formula	symmetry	method	remark	excess enthalpy over a mechanical mixture of Fm-3m Rb3CrF6 and Fm-3m Cs3CrF6 [meV per atom]
cubic Cs2RbCrF6	Fm-3m, no. 225	LDA+U	doubtful: it includes the strain energy of another functional's geometry	-38.68